Task: estimate the PET-OMat-S (machine-learned potential) result for Li substituting for Ga (Li(Ga)) in rhombohedral Sr2RhGa (space group R3m) (1-in-7 replacement).
Answer: substitution energy 1.2 eV

Q: What does DFT (r2SCAN) give for triclinic SrBi2HfSO5 (space group P1)?
A: The mean electron mass is 0.78 electron masses.

Q: What does hybrid DFT (HSE06) give for cubic Cu2ZnO4 (space group Fd-3m)?
A: The calculated band gap is 1.5 eV.

Q: What does r2SCAN+D3(BJ)-ATM+SOC give for a sheet of rhombohedral ScI3 (space group R-3) (thickness 1 layer)?
A: The cleavage energy is 0.2 J/m².